DFT results

We ran r2SCAN meta-GGA on a neutral silicon-site vacancy (site 2 of 5) in Sn2Si5 (space group C2/m, No. 12) (Sn-rich environment, 42 atoms per supercell) (remark: doubtful) and found that its formation energy is 1.90 eV.